Simulation summary

compound & case & method & remark & result \\
\hline
SiH(GeH$_3$)$_2$-OH + OH⁻ Si-O bond-cleavage step in water, on a cluster model of SiGe & 3 further explicit waters, etchant at 1 mol/L, associative path & ωB97M-V/C-PCM//B3LYP-D4 & this method missed its lab check & Gibbs energy barrier at 25 °C (largest rise from the reactants or any minimum reached first) 51.7 kJ/mol; log10 of the Eyring rate per bond in s⁻¹ (25 °C, 1 mol/L of etchant) 3.7 \\
attack of OH⁻, accompanied by N(CH$_3$)$_4$⁺, that cleaves the Si–Ge bond of SiH(GeH$_3$)(OH)-GeH$_3$ (a molecular model of SiGe) in water & 3 further explicit waters, etchant at 1 mol/L, its parts already together, associative path & LC-ωPBE-D3(BJ)/SMD//B3LYP-D4 & this method missed its lab check; ωB97M-V's barriers for Ge and SiGe are far above those from measured etch rates & Gibbs energy barrier at 25 °C (largest rise from the reactants or any minimum reached first) 64.3 kJ/mol; log10 of the Eyring rate per bond in s⁻¹ (25 °C, 1 mol/L of preassociated etchant) 1.5 \\
water attack on Si(OH)$_3$-F with Si–F bond rupture in aqueous media & 6 further explicit waters, in pure water, an alternative to the lowest path found, associative path & PBE0-D3(BJ)/SMD//B3LYP-D4 & this method missed its lab check & Gibbs energy barrier at 25 °C (largest rise from the reactants or any minimum reached first) 72.8 kJ/mol \\
Si–N bond cleavage in the silicon nitride cluster model Si(NH$_2$)F$_2$-NHSiH$_3$ by F⁻ with NH$_4$⁺ in aqueous solution & 3 further explicit waters, etchant at 1 mol/L, its parts already together, associative path & ωB97M-V/SMD//B3LYP-D4 & this method missed its lab check; probably overstates the barrier, as another protonated group would leave first; ωB97M-V's Si-N barriers are far below those from measured etch rates & Gibbs energy barrier at 25 °C (largest rise from the reactants or any minimum reached first) 28.3 kJ/mol; log10 of the Eyring rate per bond in s⁻¹ (25 °C, 1 mol/L of preassociated etchant) 7.8 \\
breaking of the Ti-O bond in a cluster model of TiO$_2$, Ti(OH)F$_2$-OTi(OH)$_3$, on reaction with F⁻ in the aqueous phase & 3 further explicit waters, etchant at 1 mol/L, an alternative to the lowest path found, a path on which the metal first binds the new group & ωB97M-V/C-PCM//B3LYP-D4 & this method missed its lab check; rough, as a constrained structure stands in for a saddle; the metal has fewer neighbors than in many solids, so may react far more easily than its film; the metal may hold too few waters; ωB97M-V's barriers on metals are below measured ones; forms with a further bridge, which can be much lower, were left out & Gibbs energy barrier at 25 °C (largest rise from the reactants or any minimum reached first) 62.2 kJ/mol \\
the aqueous cleavage of the Si-O bond of Si(OH)3-OH by water (helped by ethylenediamine) & 3 further explicit waters, etchant at 1 mol/L, associative path & LC-ωPBE-D3(BJ)/SMD//B3LYP-D4 & this method missed its lab check & Gibbs energy barrier at 25 °C (largest rise from the reactants or any minimum reached first) 52.1 kJ/mol; log10 of the Eyring rate per bond in s⁻¹ (25 °C, 1 mol/L of etchant) 3.7 \\
the aqueous cleavage of the Hf-N bond of Hf(OH)3-NH2 (a cluster model of the oxidised surface of a nitride of Hf) by HF & 3 further explicit waters, etchant at 1 mol/L, a path on which the metal first binds the new group & DLPNO-CCSD(T)/CBS//B3LYP-D4 plus ωB97M-V/SMD solvation & this method missed its lab check; the metal has fewer neighbors than in many solids, so may react far more easily than its film; the metal may hold too few waters; ωB97M-V's barriers on metals are below measured ones & Gibbs energy barrier at 25 °C (largest rise from the reactants or any minimum reached first) 54.5 kJ/mol; log10 of the Eyring rate per bond in s⁻¹ (25 °C, 1 mol/L of etchant) 3.2 \\
breaking of the Si-Ge bond in a cluster model of SiGe, SiH$_2$(GeH$_3$)-GeH$_3$, on reaction with F⁻ in the aqueous phase & 6 further explicit waters, etchant at 1 mol/L, associative path & r²SCAN-D4/SMD//B3LYP-D4 & this method missed its lab check; ωB97M-V's barriers for Ge and SiGe are far above those from measured etch rates & Gibbs energy barrier at 25 °C (largest rise from the reactants or any minimum reached first) 76.5 kJ/mol; log10 of the Eyring rate per bond in s⁻¹ (25 °C, 1 mol/L of etchant) -0.6 \\
acid hydrolysis of the Ge-Ge bond of GeH(GeH$_3$)$_2$-GeH$_3$ with H$_3$O⁺ in aqueous solution (germanium cluster model) & 3 further explicit waters, etchant at 1 mol/L, an alternative to the lowest path found, direct path with no adduct & PBE0-D3(BJ)/SMD//B3LYP-D4 & this method missed its lab check; ωB97M-V's barriers for Ge and SiGe are far above those from measured etch rates & Gibbs energy barrier at 25 °C (largest rise from the reactants or any minimum reached first) 194.6 kJ/mol \\
Si–Si bond-breaking reaction between HF and the silicon model molecule SiF$_3$-SiF$_3$ in H2O solution & 3 further explicit waters, etchant at 1 mol/L, associative path & LC-ωPBE-D3(BJ)/SMD//B3LYP-D4 & this method missed its lab check; rough, as its top isn't a saddle & Gibbs energy barrier at 25 °C (largest rise from the reactants or any minimum reached first) 87.7 kJ/mol; log10 of the Eyring rate per bond in s⁻¹ (25 °C, 1 mol/L of etchant) -2.6 \\
reaction of the F⁻ ion with SiH(SiH$_3$)F-H (a cluster model of Si) in water that breaks the Si-H bond & 3 further explicit waters, etchant at 1 mol/L, associative path & DLPNO-CCSD(T)/CBS//B3LYP-D4 plus ωB97M-V/SMD solvation & this method missed its lab check & Gibbs energy barrier at 25 °C (largest rise from the reactants or any minimum reached first) 98.9 kJ/mol; log10 of the Eyring rate per bond in s⁻¹ (25 °C, 1 mol/L of etchant) -4.5 \\
the aqueous cleavage of the Si-C bond of Si(OH)3-CH3 (a cluster model of a low-k organosilicate) by water & 2 further explicit waters, in pure water, an alternative to the lowest path found, dissociative path & DLPNO-CCSD(T)/CBS//B3LYP-D4 plus ωB97M-V/SMD solvation & this method missed its lab check; rough, as a constrained structure stands in for a saddle & Gibbs energy barrier at 25 °C (largest rise from the reactants or any minimum reached first) 230.5 kJ/mol \\
the aqueous cleavage of the Si-N bond of Si(NHSiH3)(OH)2-NHSiH3 (a cluster model of silicon nitride) by water (helped by H3PO4) & 3 further explicit waters, etchant at 1 mol/L, associative path & r²SCAN-D4/SMD//B3LYP-D4 & this method missed its lab check; another of the molecules may react from a side branch more easily; ωB97M-V's Si-N barriers are far below those from measured etch rates & Gibbs energy barrier at 25 °C (largest rise from the reactants or any minimum reached first) 46.5 kJ/mol; log10 of the Eyring rate per bond in s⁻¹ (25 °C, 1 mol/L of etchant) 4.7 \\
aqueous Ge-Si scission with NH$_2$O⁻ as the etching species (GeH(SiH$_3$)(OH)-SiH$_3$ cluster for SiGe) & 3 further explicit waters, etchant at 1 mol/L, direct path with no adduct & ωB97M-V/SMD//B3LYP-D4 & this method missed its lab check; ωB97M-V's barriers for Ge and SiGe are far above those from measured etch rates & Gibbs energy barrier at 25 °C (largest rise from the reactants or any minimum reached first) 82.0 kJ/mol; log10 of the Eyring rate per bond in s⁻¹ (25 °C, 1 mol/L of etchant) -1.6; log10 of the second-order Eyring rate constant per bond in L mol⁻¹ s⁻¹ (25 °C, dilute limit) -1.6 \\
H$_3$PO$_4$-mediated Si–O bond scission in the SiO$_2$ model cluster Si(OH)$_3$-OSi(OH)$_3$ in water & 1 further explicit water, etchant at 1 mol/L, associative path & PBE0-D3(BJ)/SMD//B3LYP-D4 & this method missed its lab check & Gibbs energy barrier at 25 °C (largest rise from the reactants or any minimum reached first) 80.3 kJ/mol; log10 of the Eyring rate per bond in s⁻¹ (25 °C, 1 mol/L of etchant) -1.3 \\
wet-etch cleavage of the Sn–O linkage of Sn(OH)$_3$–OIn(OH)$_2$(H$_2$O) by OH⁻ in water, a cluster model of an oxide of In, Ga, Zn or Sn such as IGZO or ITO & 3 further explicit waters, etchant at 1 mol/L, hydrolysis & ωB97M-V/C-PCM//B3LYP-D4 & this method missed its lab check; the metal has fewer neighbors than in many solids, so may react far more easily than its film; the metal may hold too few waters; ωB97M-V's barriers on metals are below measured ones; forms with a further bridge, which can be much lower, were left out & Gibbs energy barrier at 25 °C (largest rise from the reactants or any minimum reached first) 48.9 kJ/mol; log10 of the Eyring rate per bond in s⁻¹ (25 °C, 1 mol/L of etchant) 4.2 \\
the aqueous cleavage of the Hf-N bond of HfF3-NHHf(OH)3 (a cluster model of the oxidised surface of a nitride of Hf) by HCl & 3 further explicit waters, etchant at 1 mol/L, its parts already together, a path on which the metal first binds the new group & ωB97M-V/SMD//B3LYP-D4 & this method missed its lab check; the metal has fewer neighbors than in many solids, so may react far more easily than its film; the metal may hold too few waters; ωB97M-V's barriers on metals are below measured ones; forms with a further bridge, which can be much lower, were left out & Gibbs energy barrier at 25 °C (largest rise from the reactants or any minimum reached first) 66.5 kJ/mol; log10 of the Eyring rate per bond in s⁻¹ (25 °C, 1 mol/L of preassociated etchant) 1.1 \\
the aqueous cleavage of the B-N bond of B(NH2)2-NHB(NH2)2 (a cluster model of boron nitride) by OH⁻ & 3 further explicit waters, etchant at 1 mol/L, associative path & r²SCAN-D4/SMD//B3LYP-D4 & this method missed its lab check & Gibbs energy barrier at 25 °C (largest rise from the reactants or any minimum reached first) 92.4 kJ/mol; log10 of the Eyring rate per bond in s⁻¹ (25 °C, 1 mol/L of etchant) -3.4 \\
aqueous cleavage of the In-O bond of In(OH)2(H2O)-OZn(OH)(H2O)2 (a cluster model of an oxide of In, Ga, Zn or Sn, such as IGZO or ITO) by water & 3 further explicit waters, in pure water, hydrolysis & ωB97M-V/C-PCM//B3LYP-D4 & this method missed its lab check; the metal has fewer neighbors than in many solids, so may react far more easily than its film; the metal may hold too few waters; ωB97M-V's barriers on metals are below measured ones; forms with a further bridge, which can be much lower, were left out & Gibbs energy barrier at 25 °C (largest rise from the reactants or any minimum reached first) 34.8 kJ/mol; log10 of the Eyring rate per bond in s⁻¹ (25 °C, in pure water) 6.7 \\
the aqueous cleavage of the Ga-N bond of Ga(NH2)2(NH3)-NHGa(NH2)2(NH3) (a cluster model of GaN) by F⁻ & 3 further explicit waters, etchant at 1 mol/L, a path on which the metal first binds the new group & r²SCAN-D4/SMD//B3LYP-D4 & this method missed its lab check; the metal has fewer neighbors than in many solids, so may react far more easily than its film; the metal may hold too few waters; ωB97M-V's barriers on metals are below measured ones; forms with a further bridge, which can be much lower, were left out & Gibbs energy barrier at 25 °C (largest rise from the reactants or any minimum reached first) 52.8 kJ/mol; log10 of the Eyring rate per bond in s⁻¹ (25 °C, 1 mol/L of etchant) 3.5 \\
the aqueous cleavage of the Si-H bond of Si(SiH3)3-H (a cluster model of silicon) by HF & 2 further explicit waters, etchant at 1 mol/L, an alternative to the lowest path found, direct path with no adduct & DLPNO-CCSD(T)/CBS//B3LYP-D4 plus ωB97M-V/SMD solvation & this method missed its lab check & Gibbs energy barrier at 25 °C (largest rise from the reactants or any minimum reached first) 159.7 kJ/mol \\
the aqueous oxidation of the Ga-P bond of Ga(OH)2(H2O)-PH2 (a cluster model of GaP) by Cl2 & 3 further explicit waters, etchant at 1 mol/L, multistep oxidation & LC-ωPBE-D3(BJ)/SMD//B3LYP-D4 & this method missed its lab check; rough, as its top isn't a saddle; the metal has fewer neighbors than in many solids, so may react far more easily than its film; the metal may hold too few waters; ωB97M-V's barriers on metals are below measured ones & Gibbs energy barrier at 25 °C (largest rise from the reactants or any minimum reached first) 6.4 kJ/mol; log10 of the Eyring rate per bond in s⁻¹ (25 °C, 1 mol/L of etchant) 11.7 \\
attack of HF$_2$⁻, accompanied by NH$_4$⁺, that cleaves the Ge–Si bond of Ge(SiH$_3$)$_2$(OH)-SiH$_3$ (a molecular model of SiGe) in water & 3 further explicit waters, etchant at 1 mol/L, its parts already together, direct path with no adduct & r²SCAN-D4/SMD//B3LYP-D4 & this method missed its lab check; ωB97M-V's barriers for Ge and SiGe are far above those from measured etch rates & Gibbs energy barrier at 25 °C (largest rise from the reactants or any minimum reached first) 151.9 kJ/mol; log10 of the Eyring rate per bond in s⁻¹ (25 °C, 1 mol/L of preassociated etchant) -13.8 \\
aqueous In-O scission with OH⁻ as the etching species (In(OH)$_2$(H$_2$O)-OIn(OH)$_2$(H$_2$O) cluster for In$_2$O$_3$) & 3 further explicit waters, etchant at 1 mol/L, hydrolysis & LC-ωPBE-D3(BJ)/SMD//B3LYP-D4 & this method missed its lab check; the metal has fewer neighbors than in many solids, so may react far more easily than its film; the metal may hold too few waters; ωB97M-V's barriers on metals are below measured ones; forms with a further bridge, which can be much lower, were left out & Gibbs energy barrier at 25 °C (largest rise from the reactants or any minimum reached first) 26.0 kJ/mol; log10 of the Eyring rate per bond in s⁻¹ (25 °C, 1 mol/L of etchant) 8.2 \\
aqueous Al(OH)$_2$(H$_2$O)-OAl(OH)$_2$(H$_2$O) + H$_2$O$_2$ reaction (Al–O cleaved, etchant O–O bond preserved, Al$_2$O$_3$ cluster model) & 3 further explicit waters, etchant at 1 mol/L, a path on which the metal first binds the new group & r²SCAN-D4/SMD//B3LYP-D4 & this method missed its lab check; the metal has fewer neighbors than in many solids, so may react far more easily than its film; the metal may hold too few waters; ωB97M-V's barriers on metals are below measured ones; forms with a further bridge, which can be much lower, were left out & Gibbs energy barrier at 25 °C (largest rise from the reactants or any minimum reached first) 43.8 kJ/mol; log10 of the Eyring rate per bond in s⁻¹ (25 °C, 1 mol/L of etchant) 5.1 \\
Si–N bond cleavage in Si(NH$_2$)F$_2$-NHSiH$_3$ (a silicon nitride cluster model) by OH⁻ with N(CH$_3$)$_4$⁺ in aqueous solution & 3 further explicit waters, etchant at 1 mol/L, its parts already together, associative path & LC-ωPBE-D3(BJ)/SMD//B3LYP-D4 & this method missed its lab check; ωB97M-V's Si-N barriers are far below those from measured etch rates & Gibbs energy barrier at 25 °C (largest rise from the reactants or any minimum reached first) 54.4 kJ/mol; log10 of the Eyring rate per bond in s⁻¹ (25 °C, 1 mol/L of preassociated etchant) 3.3 \\
breaking of the silicon–nitrogen bond of Si(CH$_3$)(NH$_2$)$_2$-NHSiH$_3$, a cluster mimicking SiCN, by the F⁻ anion with the NH$_4$⁺ cation in water & 3 further explicit waters, etchant at 1 mol/L, its parts already together, an alternative to the lowest path found, associative path & PBE0-D3(BJ)/SMD//B3LYP-D4 & this method missed its lab check; ωB97M-V's Si-N barriers are far below those from measured etch rates & Gibbs energy barrier at 25 °C (largest rise from the reactants or any minimum reached first) 78.4 kJ/mol \\
the aqueous cleavage of the Sn-O bond of Sn(OH)3-OSn(OH)3 (a cluster model of SnO2) by HF & 1 further explicit water, etchant at 1 mol/L, an alternative to the lowest path found, a path on which the metal first binds the new group & ωB97M-V/C-PCM//B3LYP-D4 & this method missed its lab check; the metal has fewer neighbors than in many solids, so may react far more easily than its film; the metal may hold too few waters; ωB97M-V's barriers on metals are below measured ones; forms with a further bridge, which can be much lower, were left out & Gibbs energy barrier at 25 °C (largest rise from the reactants or any minimum reached first) 64.7 kJ/mol \\
H$_2$O$_2$-induced oxidation in water of the Ge–Si linkage in a Ge(SiH$_3$)(OH)$_2$–SiH$_3$ cluster representing SiGe & 1 further explicit water, etchant at 1 mol/L, multistep oxidation & r²SCAN-D4/SMD//B3LYP-D4 & this method missed its lab check; ωB97M-V's barriers for Ge and SiGe are far above those from measured etch rates & Gibbs energy barrier at 25 °C (largest rise from the reactants or any minimum reached first) 79.7 kJ/mol; log10 of the Eyring rate per bond in s⁻¹ (25 °C, 1 mol/L of etchant) -1.2 \\
attack of aqueous F⁻, accompanied by NH$_4$⁺, that breaks the Si–Si bond of the Si cluster model Si(SiH$_3$)$_3$-SiH$_3$ & 3 further explicit waters, etchant at 1 mol/L, its parts already together, direct path with no adduct & LC-ωPBE-D3(BJ)/SMD//B3LYP-D4 & this method missed its lab check & Gibbs energy barrier at 25 °C (largest rise from the reactants or any minimum reached first) 156.0 kJ/mol; log10 of the Eyring rate per bond in s⁻¹ (25 °C, 1 mol/L of preassociated etchant) -14.5 \\
Si–Si bond scission by aqueous OH⁻ in SiF$_3$-Si(GeH$_3$)$_3$ (SiGe cluster model) & 3 further explicit waters, etchant at 1 mol/L, associative path & r²SCAN-D4/SMD//B3LYP-D4 & this method missed its lab check & Gibbs energy barrier at 25 °C (largest rise from the reactants or any minimum reached first) 52.0 kJ/mol; log10 of the Eyring rate per bond in s⁻¹ (25 °C, 1 mol/L of etchant) 3.7 \\
Si–Si bond cleavage in the silicon cluster model SiHF$_2$-SiH$_3$ by HF and H$_3$O⁺ in aqueous solution & 3 further explicit waters, etchant at 1 mol/L, its parts already together, associative path & ωB97M-V/SMD//B3LYP-D4 & this method missed its lab check & Gibbs energy barrier at 25 °C (largest rise from the reactants or any minimum reached first) 110.2 kJ/mol; log10 of the Eyring rate per bond in s⁻¹ (25 °C, 1 mol/L of preassociated etchant) -6.5 \\